First-principles data

| Compound | System | Theory | Remark | Result |
|---|---|---|---|---|
| NMe2Pr adsorbed on α-cristobalite SiO2(101) with 4.9 single silanols per nm² | coverage 0.61 per nm², intact | r2SCAN+rVV10 | - | surface preparation energy (distortion to the adsorption geometry) 0.26 eV; ΔE_def of the adsorbate 0.03 eV; adsorbate-surface interaction energy E_int at the adsorbed geometry -1.27 eV; ΔEc,nl on adsorption (nonlocal dispersion term) -0.31 eV |
| CF3COOH on an a-HfO2 surface with an OH density of 6.7 nm⁻² | coverage 0.84 per nm², intact | r2SCAN+rVV10 | one small patch, and a learned potential made the glass; at best metastable, as a reacted form is lower in r2SCAN+rVV10; a bond of the surface opens | surface preparation energy (distortion to the adsorption geometry) 2.35 eV; ΔE_def of the adsorbate 2.39 eV; adsorbate-surface interaction energy E_int at the adsorbed geometry -6.07 eV; ΔEc,nl on adsorption (nonlocal dispersion term) -0.38 eV |
| CF3/α-Al2O3(0001) (clean surface) | coverage 0.73 per nm², intact | r2SCAN+rVV10 | - | surface preparation energy (distortion to the adsorption geometry) 0.07 eV; ΔE_def of the adsorbate 0.08 eV; adsorbate-surface interaction energy E_int at the adsorbed geometry -0.60 eV; ΔEc,nl on adsorption (nonlocal dispersion term) -0.18 eV; ΔZPE of adsorption 0.02 eV; highest normal-mode wavenumber of the adsorbate in the harmonic approximation 1315 cm⁻¹ |
| MoOCl4 adsorbed on bare Si(100), with buckled dimers (p(2×2)) | coverage 0.85 per nm², intact | r2SCAN+rVV10 | partly dissociated, with a bond stretched by over 18%; at best metastable, as a reacted form is lower in r2SCAN+rVV10 | surface preparation energy (distortion to the adsorption geometry) 1.41 eV; ΔE_def of the adsorbate 4.07 eV; adsorbate-surface interaction energy E_int at the adsorbed geometry -10.23 eV; ΔEc,nl on adsorption (nonlocal dispersion term) -0.48 eV; ΔZPE of adsorption 0.01 eV; highest normal-mode wavenumber of the adsorbate in the harmonic approximation 854 cm⁻¹ |